DFT results

HSE gives La on In's site in amorphous InGaZnO4 (remark: this method failed its lab check; a learned potential made the glass; the carrier often lies away from the defect) a standard deviation of the (+1/0) charge transition level above the VBM across sites of 0.18 eV.
r²SCAN+rVV10 gives amorphous La50Hf40Pb10 oxide (remark: a learned potential made the glass) an ε∞ of 4.39 and a static dielectric constant (electronic + ionic) of 24.6.
r²SCAN+rVV10 gives a-Al0.81Si0.19O1.595 (remark: a learned potential made the glass) an ε∞ of 2.70 and a static dielectric constant (electronic + ionic) of 8.06.
r²SCAN+rVV10 predicts that a-Ta0.54Al0.29Bi0.09Ti0.08O2.08 (remark: a learned potential made the glass) has a mass per unit volume of 6.557 g/cm^3, an E of 94.857 GPa, an average coordination number of the cations of 5.291, a mean nearest-neighbour bond distance of 1.958 Å and a formation energy per atom of -2.970 eV/atom.
r²SCAN+rVV10 gives a-Ge0.2Sb0.22Se0.43S0.15 (remark: a learned potential made the glass; this method failed its lab check; its conductivities tend to be low) an Allen–Feldman thermal conductivity κAF at T = 600 K of 0.164 W/m-K.
r²SCAN+rVV10 gives a-Al0.46Hf0.31Si0.18Ti0.05O1.77 (remark: a learned potential made the glass) a mass per unit volume of 5.112 g/cm^3, an E of 125.316 GPa, an average coordination number of the cations of 4.991, a mean nearest-neighbour bond distance of 1.904 Å and a formation energy per atom of -3.324 eV/atom.
r²SCAN with HSE06's shift predicts that amorphous Ge19In11Se70 (remark: a learned potential made the glass) has an optical constant n at 1550 nm of 2.576.
r²SCAN+rVV10 gives a-C0.49N0.28Si0.23 (2.348 g/cc) (remark: a learned potential made the glass; the alloy has partly unmixed) a pressure P of -4.3 GPa.
r²SCAN+rVV10 gives a-SiLaMgOxNy (Si:La:Mg = 70:25:5, O:N = 49:51) (remark: a learned potential made the glass) a mass per unit volume of 3.980 g/cm^3, an E of 122.418 GPa, an average coordination number of the cations of 4.820, a mean nearest-neighbour bond distance of 2.052 Å and a formation energy per atom of -2.188 eV/atom.
r²SCAN gives a-Ta0.86Hf0.14O2.43 (remark: a learned potential made the glass) a total dielectric constant (electronic + ionic) of 18.103.
r²SCAN gives amorphous Si70La30 oxide (remark: a learned potential made the glass) a calculated bandgap energy with band tails included of 4.652 eV.
HSE predicts that the point defect Ir_Ti in a-O0.6667Ti0.3333 (site average) (remark: this method failed its lab check; a learned potential made the glass) has a (0/+1) charge transition level above the VBM of 2.01 eV, a (0/+1) charge transition level below the CBM of 2.23 eV, a (-1/0) charge transition level above the VBM of 2.37 eV, a (-1/0) charge transition level below the CBM of 1.87 eV, a (-2/-1) charge transition level above the VBM of 3.56 eV and a (-2/-1) charge transition level below the CBM of 0.68 eV.